DFT results

| Crystal | Case | Functional | Remark | Result |
|---|---|---|---|---|
| RuF2 on the Ru/Si-terminated CsCl-type RuSi(110) surface | - | rev-vdW-DF2 | - | d(Ru_ads–Si_surf), shortest 2.30 angstrom; shortest Ru-Ru bond length at the adsorbate/surface interface 2.78 angstrom; d(F_ads–Ru_surf), shortest 2.20 angstrom; Ru–F bond distance in the adsorbate 1.99 angstrom |
| Si at the Σ11 (113)[1-10] symmetric tilt grain boundary of fcc Al | 1 solute atom per 0.93 nm² | r2SCAN meta-GGA | only its sign was checked against measurements | Rice-Wang ΔW_sep per solute, no solute migration to a better surface site after cleavage (< 0 embrittling) -0.23 eV; W_sep(segregated) − W_sep(clean), as-cleaved solute position -0.04 J m-2 |